{"compound": "B2 LuZn", "space_group": "Pm-3m", "system": "r2SCAN structure", "method": "r²SCAN + spin-orbit coupling + Boltzmann transport with a constant mean free path", "remark": "the same calculation in r2SCAN missed its lab check; the mean Hall coefficient's sign depends on the scattering that is assumed", "ordinary low-field Hall coefficient RH at 295 K (negative for electrons) [×10⁻¹⁰ m³/C]": 1.09}
{"compound": "monoclinic Ir₄Si₅", "space_group": "P2₁/m, no. 11", "system": "relaxed using the r2SCAN functional, b the shortest axis and c the longest", "method": "LAK + Boltzmann transport with a constant mean free path", "remark": "the same calculation in r2SCAN missed its lab check; so anisotropic that a polycrystal's value can lie far from the mean", "low-field ordinary Hall constant at 295 K, averaged over field directions (positive if hole-like) [×10⁻¹⁰ m³/C]": -4.46}
{"compound": "Zr5ZnSb3", "space_group": "P63/mcm", "system": "r2SCAN structure", "method": "LAK + Boltzmann transport with a constant relaxation time", "remark": "the same calculation in r2SCAN missed its lab check on Hall coefficients for a constant mean free path", "normal Hall coefficient at 295 K (low field along a, negative for n-type conduction) [×10⁻¹⁰ m³/C]": 9.12, "ordinary Hall resistivity per unit field ρH/B at 295 K for weak B along c (negative for electron-like conduction) [×10⁻¹⁰ m³/C]": -25.8, "low-field ordinary Hall constant at 295 K, averaged over field directions (positive if hole-like) [×10⁻¹⁰ m³/C]": -2.52}
{"compound": "B2 ScCu", "space_group": "Pm-3m", "method": "r²SCAN + Boltzmann transport with electron-phonon scattering", "remark": "this method missed its lab check on Hall coefficients for a constant mean free path", "ordinary low-field Hall coefficient RH at 295 K (negative for electrons) [×10⁻¹⁰ m³/C]": 0.166, "phonon-limited μH(295 K) [cm²/Vs]": 0.74}
{"compound": "Cu3AsSe4", "space_group": "I-42m", "system": "r2SCAN structure", "method": "r²SCAN + spin-orbit coupling + Boltzmann transport with a constant relaxation time", "remark": "the same calculation in r2SCAN missed its lab check on Hall coefficients for a constant mean free path; a component's sign depends on the scattering that is assumed", "normal Hall coefficient at 295 K (low field along a, negative for n-type conduction) [×10⁻¹⁰ m³/C]": -1.35, "ordinary Hall resistivity per unit field ρH/B at 295 K for weak B along c (negative for electron-like conduction) [×10⁻¹⁰ m³/C]": -8.11, "low-field ordinary Hall constant at 295 K, averaged over field directions (positive if hole-like) [×10⁻¹⁰ m³/C]": -3.60}
{"compound": "hexagonal Lu₃NiGa₅", "space_group": "P-62m, no. 189", "system": "structure optimized with r2SCAN", "method": "HSE06 + Boltzmann transport with a constant mean free path", "remark": "the same calculation in r2SCAN missed its lab check; the mean Hall coefficient's sign depends on the scattering that is assumed", "normal Hall coefficient at 295 K (low field along a, negative for n-type conduction) [×10⁻¹⁰ m³/C]": 0.577, "ordinary Hall resistivity per unit field ρH/B at 295 K for weak B along c (negative for electron-like conduction) [×10⁻¹⁰ m³/C]": -6.04, "low-field ordinary Hall constant at 295 K, averaged over field directions (positive if hole-like) [×10⁻¹⁰ m³/C]": -1.63}
{"compound": "orthorhombic TaRuB", "space_group": "Pmma, no. 51", "system": "structure optimized with r2SCAN, axes chosen so that a > c > b", "method": "HSE06 + Boltzmann transport with a constant mean free path", "remark": "the same calculation in r2SCAN missed its lab check; a component's sign depends on the scattering that is assumed; so anisotropic that a polycrystal's value can lie far from the mean", "normal Hall coefficient at 295 K (low field along a, negative for n-type conduction) [×10⁻¹⁰ m³/C]": -2.68, "ordinary Hall coefficient for B ∥ b and ωcτ ≪ 1 at 295 K (RH < 0 for electrons) [×10⁻¹⁰ m³/C]": -2.91, "ordinary Hall resistivity per unit field ρH/B at 295 K for weak B along c (negative for electron-like conduction) [×10⁻¹⁰ m³/C]": -2.44, "low-field ordinary Hall constant at 295 K, averaged over field directions (positive if hole-like) [×10⁻¹⁰ m³/C]": -2.67}
{"compound": "YPd2Si", "space_group": "Pnma", "system": "r2SCAN structure, axes c < b < a", "method": "LAK + Boltzmann transport with a constant mean free path", "remark": "the same calculation in r2SCAN missed its lab check; so anisotropic that a polycrystal's value can lie far from the mean", "normal Hall coefficient at 295 K (low field along a, negative for n-type conduction) [×10⁻¹⁰ m³/C]": -3.33, "ordinary Hall coefficient for B ∥ b and ωcτ ≪ 1 at 295 K (RH < 0 for electrons) [×10⁻¹⁰ m³/C]": 4.17, "ordinary Hall resistivity per unit field ρH/B at 295 K for weak B along c (negative for electron-like conduction) [×10⁻¹⁰ m³/C]": -6.50, "low-field ordinary Hall constant at 295 K, averaged over field directions (positive if hole-like) [×10⁻¹⁰ m³/C]": -1.89}